Simulation summary

At the r2SCAN level, Ba4SrAl5Sn (P-6m2) shows an unscreened Drude plasma frequency ħω_p of 2.22 eV, a minimum principal-axis bare plasma energy ħω_p,min of 1.81 eV, an energy of the lowest-lying plasmon of 10.18 eV, a percentage of solar radiation absorbed by an opaque slab of 48 %, a daylight transmittance of a 10 nm film of 26 % and a width of the hyperbolic region of 0.00 eV. At the r2SCAN level, Ca2CoCu3Ge4 (P-4m2) shows a mean Bader charge on calcium atoms of 1.40 e, a mean Bader charge on cobalt atoms of -0.07 e, a mean Bader charge on copper atoms of -0.30 e and a mean Bader charge on germanium atoms of -0.46 e. At the r2SCAN shifted to the HSE06 gap level, GdMoO4Cl (C2/m) shows an energy at which direct absorption first reaches 1 per micrometre of 4.50 eV, a calculated onset energy in excess of the band gap Eg of 0.58 eV, an energy at which direct absorption first reaches 10 per micrometre of 5.07 eV, a direct absorption coefficient at 589 nm of 0.00 per μm and an ideal solar cell efficiency for a 0.5 μm thick absorber with direct absorption only of 0.0 %. According to r2SCAN, La2Ni4AlSn3 (P-4m2) has an unscreened Drude plasma frequency ħω_p of 4.00 eV, a minimum principal-axis bare plasma energy ħω_p,min of 3.13 eV, an energy of the lowest-lying plasmon of 13.68 eV, a plasmonic figure of merit −ε′/ε″ at 633 nm of 0.06, a percentage of solar radiation absorbed by an opaque slab of 44 % and a daylight transmittance of a 10 nm film of 37 %. At the r2SCAN level, Hf3Ti2Zn3 (Immm) shows a heat of formation of -0.17 eV atom⁻¹. At the r2SCAN level, CuPtSbS3 (P2_12_12_1) shows a c-axis hole effective mass of 1.1 m_0, a hole eff. mass (a direction) of 1.1 m_0 and a hole effective mass along the b axis of 1.1 m_0. At the r2SCAN level, Li3NpS3 (R-3) shows a splitting between the top valence band and the next same-spin band of 0.08 eV. At the r2SCAN level, SrNi2Rh3 (P6/mmm) shows a bulk modulus of 150 GPa.